Computed values

unsupported (-111) nanosheet comprising 6 cationic layers of m-HfO2 (P21/c), adsorbate-free, 2 Sc substituted for Hf and 1 O removed per 44 Å² cell, Sc at surface cation sites
functional: PBEsol on r2SCAN+rVV10 geometries
remark: not checked against measurements
solution energy (taking up bixbyite Sc2O3 and giving off monoclinic HfO2): 0.051 eV per Sc
change on doping in the vacuum-level step (face near the dopants minus far face): -0.79 eV